{"formula": "SrSmAlO4", "sg": "I4mm", "xc": "DFT (r2SCAN)", "E_f [eV/atom]": -3.45}
{"formula": "ZrIrGa", "sg": "Pnma", "xc": "DFT (PBE)", "bulk modulus K [GPa]": 157}
{"formula": "BaThCl6", "sg": "P-6", "xc": "r2SCAN+rVV10", "magnetic moment [μB/atom]": 0.00}
{"formula": "BaSrV2O6", "sg": "P4/mmm", "xc": "DFT (r2SCAN)", "bulk modulus K [GPa]": 191}
{"formula": "Ta4Os3Cu", "sg": "Im-3m", "xc": "DFT (PBE)", "E_f [eV/atom]": -0.15}
{"formula": "TiV2H6", "sg": "Immm", "case": "NM calculation", "xc": "DFT (r2SCAN)", "density [g/cc]": 4.47, "cohesive energy E_c [eV/atom]": 3.45, "N(E_F) [per eV per atom]": 0.377}
{"formula": "K2LiGaN2", "sg": "Ibam", "xc": "hybrid DFT (HSE06)", "calculated lowest direct bandgap [eV]": 2.63}
{"formula": "LiTl2CrCl6", "sg": "P-3m1", "xc": "r2SCAN+U", "maximum spin polarization of the current over all directions [%]": 0.0, "largest altermagnetic band splitting [eV]": 0.00, "average AM spin splitting [eV]": 0.000}